- tetragonal CsRb2TeH (space group P4/mmm): HSE crystal density 3.785 g cm⁻³, mean nearest-neighbour distance 3.100 Å, unit cell dimension a 5.699 Å, lattice parameter c 5.843 Å, mean distance d_avg of the 2 nearest atoms from the Cs site 2.921 Å
- tetragonal InHfS (space group P4/nmm): r²SCAN crystal density 9.029 g cm⁻³, mean nearest-neighbour distance 2.658 Å, unit cell dimension a 3.780 Å, lattice parameter c 8.378 Å, mean distance d_avg of the 4 nearest atoms from the In site 2.673 Å